Calculated properties

TASK gives a Si vacancy near the interface of Hf0.5Zr0.5O2/SiO2 on Si(001) (7.2 Å into the Si from interface 1, the upper (001) face of Si against SiO2, at a site bonded to 4 Si) (remark: one site in one model; shallow levels aren't counted; a nearby site is lower; a lower state of another sort isn't counted; the defect moves or rebonds away from this site) an energetically favored charge state with EF at the VBM of silicon of 1 e and a defect charge state with the Fermi level at the Si conduction band edge of -2 e.
HSE06 gives H_i near the interfaces of the ZrO2/SiO2/Si(001) stack (0.7 Å into the amorphous SiO2 from interface 1, the upper (001) face of Si against SiO2, bonded to 2 Si at charge +1, bonded to 1 Zr at charge -1) (remark: one site in one model; shallow levels aren't counted; its depth differs with its charge) an energetically favored charge state with EF at the VBM of silicon of 1 e and a defect charge state with the Fermi level at the Si conduction band edge of -1 e.